Calculations on Rb2SiAs2(100) surface (space group #72) with r2SCAN yield a surface energy of 0.23 J/m².

With r2SCAN+rVV10, we obtain for the Pb (100)/cubic ZnS (100) interface (remark: this method failed a lab check: work of separation) a work of separation of 0.532 J/m².